First-principles data

## BaSr2O3 (P-3m1)
r²SCAN results
electron occupation of the 5p subshell per barium atom: 5.9
mean energy of the filled barium 5p states measured from the valence band edge: -10.69 eV
electron occupation of the 2p subshell per oxygen atom: 5.4
mean energy of the filled oxygen 2p states measured from the valence band edge: -0.68 eV

## C6H12PN3 (#160)
r²SCAN+rVV10 results
electron occupation of the 2p subshell per carbon atom: 2.9
mean energy of the filled carbon 2p states measured from the valence band edge: -6.04 eV
electron occupation of the 1s subshell per hydrogen atom: 0.7
mean energy of the filled hydrogen 1s states measured from the valence band edge: -6.08 eV
electron occupation of the 3p subshell per phosphorus atom: 2.9
mean energy of the filled phosphorus 3p states measured from the valence band edge: -2.68 eV

## Ge3Te4 (#166)
r²SCAN+rVV10 results
electron occupation of the 4s subshell per germanium atom: 1.7
E_F-referenced center of mass of the occupied Ge 4s partial DOS: -7.80 eV
electron occupation of the 4p subshell per germanium atom: 2.4
electron occupation of the 5s subshell per tellurium atom: 1.8
E_F-referenced center of mass of the occupied Te 5s partial DOS: -11.18 eV
electron occupation of the 5p subshell per tellurium atom: 4.1

## La3Zn4Sn4 (#71)
r²SCAN results
electron occupation of the 5s subshell per tin atom: 1.4
E_F-referenced center of mass of the occupied Sn 5s partial DOS: -8.06 eV
electron occupation of the 5p subshell per tin atom: 3.4
E_F-referenced center of mass of the occupied Sn 5p partial DOS: -2.84 eV

## Ba2MgAu (#123)
r²SCAN results
electron occupation of the 5p subshell per barium atom: 6.0
E_F-referenced center of mass of the occupied Ba 5p partial DOS: -14.25 eV
electron occupation of the 5d subshell per gold atom: 9.9
E_F-referenced center of mass of the occupied Au 5d partial DOS: -4.45 eV

## Ta3Zn3C (#227)
r²SCAN results
electron occupation of the 5d subshell per tantalum atom: 4.2
E_F-referenced center of mass of the occupied Ta 5d partial DOS: -2.77 eV
electron occupation of the 3d subshell per zinc atom: 9.9
E_F-referenced center of mass of the occupied Zn 3d partial DOS: -7.61 eV
electron occupation of the 2p subshell per carbon atom: 3.3
E_F-referenced center of mass of the occupied C 2p partial DOS: -4.80 eV

## LaMgAgAl (#216)
r²SCAN results
electron occupation of the 5d subshell per lanthanum atom: 2.8
E_F-referenced center of mass of the occupied La 5d partial DOS: -2.13 eV
electron occupation of the 4f subshell per lanthanum atom: 0.1
E_F-referenced center of mass of the occupied La 4f partial DOS: -1.67 eV
electron occupation of the 4d subshell per silver atom: 9.8
E_F-referenced center of mass of the occupied Ag 4d partial DOS: -5.06 eV

## Sr2PdZn (#160)
r²SCAN+rVV10 results
electron occupation of the 4d subshell per palladium atom: 9.7
E_F-referenced center of mass of the occupied Pd 4d partial DOS: -3.11 eV
electron occupation of the 3d subshell per zinc atom: 10
E_F-referenced center of mass of the occupied Zn 3d partial DOS: -7.47 eV

## Y2Rh3PdIn2 (#156)
r²SCAN results
electron occupation of the 4d subshell per yttrium atom: 1.9
E_F-referenced center of mass of the occupied Y 4d partial DOS: -2.38 eV
electron occupation of the 4d subshell per rhodium atom: 8.5
E_F-referenced center of mass of the occupied Rh 4d partial DOS: -2.00 eV
electron occupation of the 4d subshell per palladium atom: 9.3
E_F-referenced center of mass of the occupied Pd 4d partial DOS: -3.12 eV

## Ba2Mn2TiSi2O9(PO4) (#2)
r²SCAN+U results
electron occupation of the 3p subshell per silicon atom: 0.9
mean energy of the filled silicon 3p states measured from the valence band edge: -5.66 eV
electron occupation of the 3p subshell per phosphorus atom: 1.0
mean energy of the filled phosphorus 3p states measured from the valence band edge: -4.41 eV
electron occupation of the 2p subshell per oxygen atom: 5.1
mean energy of the filled oxygen 2p states measured from the valence band edge: -3.45 eV

## YMgCuGa (#216)
r²SCAN results
electron occupation of the 4p subshell per gallium atom: 2.8
E_F-referenced center of mass of the occupied Ga 4p partial DOS: -2.38 eV

## C6H8Cl2N4O8 (#14)
r²SCAN+rVV10 results
electron occupation of the 2p subshell per nitrogen atom: 3.4
mean energy of the filled nitrogen 2p states measured from the valence band edge: -6.66 eV
electron occupation of the 3p subshell per chlorine atom: 1.4
mean energy of the filled chlorine 3p states measured from the valence band edge: -7.73 eV